Calculated properties

indium aluminum oxide (In3Al5O12) in Ia-3d by DFT-r2SCAN → average QTAIM atomic volume of In 11.3 Å^3, average QTAIM atomic volume of Al 3.4 Å^3, average QTAIM atomic volume of O 13.0 Å^3
BaBe2AsP in I4mm by DFT-r2SCAN → average QTAIM atomic volume of Ba 25.2 Å^3, average QTAIM atomic volume of Be 2.5 Å^3, average QTAIM atomic volume of As 33.0 Å^3, average QTAIM atomic volume of P 31.4 Å^3
Mg3AsN in R-3c by DFT-r2SCAN → average QTAIM atomic volume of Mg 5.6 Å^3, average QTAIM atomic volume of As 38.2 Å^3, average QTAIM atomic volume of N 19.5 Å^3
sodium manganese titanium sulfide (Na2Mn2TiS6) in C2/m by DFT-r2SCAN → average QTAIM atomic volume of Na 9.3 Å^3, average QTAIM atomic volume of Mn 10.2 Å^3, average QTAIM atomic volume of Ti 8.8 Å^3, average QTAIM atomic volume of S 28.4 Å^3
Ba5Nb2O9(O2) in C2/c by DFT-r2SCAN → average QTAIM atomic volume of Ba 23.2 Å^3, average QTAIM atomic volume of Nb 8.9 Å^3, average QTAIM atomic volume of O 14.4 Å^3
cesium lithium indium arsenide (Cs2LiInAs2) in Ibam by r2SCAN+rVV10 → average QTAIM atomic volume of Cs 38.5 Å^3, average QTAIM atomic volume of Li 4.2 Å^3, average QTAIM atomic volume of In 21.5 Å^3, average QTAIM atomic volume of As 40.6 Å^3
intermetallic Y3FeCo8 in R-3m by DFT-r2SCAN → average QTAIM atomic volume of Y 14.5 Å^3, average QTAIM atomic volume of Fe 15.2 Å^3, average QTAIM atomic volume of Co 14.8 Å^3
Pd12Pt3Au in P4/mmm by DFT-r2SCAN → average QTAIM atomic volume of Pd 14.6 Å^3, average QTAIM atomic volume of Pt 16.9 Å^3, average QTAIM atomic volume of Au 17.2 Å^3
intermetallic La2Pt4Ga5 in Fmmm by DFT-r2SCAN → average QTAIM atomic volume of La 21.7 Å^3, average QTAIM atomic volume of Pt 23.2 Å^3, average QTAIM atomic volume of Ga 15.4 Å^3
Ca2Sb2S5 in P21/c by r2SCAN+rVV10 → average QTAIM atomic volume of Ca 13.6 Å^3, average QTAIM atomic volume of Sb 24.5 Å^3, average QTAIM atomic volume of S 29.9 Å^3
PaSe2S in P21/m by r2SCAN+rVV10 → average QTAIM atomic volume of Pa 18.9 Å^3, average QTAIM atomic volume of Se 27.9 Å^3, average QTAIM atomic volume of S 23.0 Å^3
Mg2MoO4(SeO3) in P21 by DFT-r2SCAN → average QTAIM atomic volume of Mg 5.0 Å^3, average QTAIM atomic volume of Mo 10.7 Å^3, average QTAIM atomic volume of Se 15.1 Å^3, average QTAIM atomic volume of O 16.6 Å^3
cesium rubidium molybdenum fluoride (Cs2RbMo3F12) in R-3m by r2SCAN+U → average QTAIM atomic volume of Cs 39.5 Å^3, average QTAIM atomic volume of Rb 25.1 Å^3, average QTAIM atomic volume of Mo 13.0 Å^3, average QTAIM atomic volume of F 16.4 Å^3
potassium lanthanum bismuth oxide (K2LaBiO4) in P2/m by DFT-r2SCAN → average QTAIM atomic volume of K 19.4 Å^3, average QTAIM atomic volume of La 19.0 Å^3, average QTAIM atomic volume of Bi 19.4 Å^3, average QTAIM atomic volume of O 16.6 Å^3
thortveitite-type Sc2Ge2O7 in C2/m by DFT-r2SCAN → average QTAIM atomic volume of Sc 8.9 Å^3, average QTAIM atomic volume of Ge 7.1 Å^3, average QTAIM atomic volume of O 15.0 Å^3
intermetallic ZrTaIr2 in Pmma by DFT-r2SCAN → average QTAIM atomic volume of Zr 13.3 Å^3, average QTAIM atomic volume of Ta 12.4 Å^3, average QTAIM atomic volume of Ir 21.1 Å^3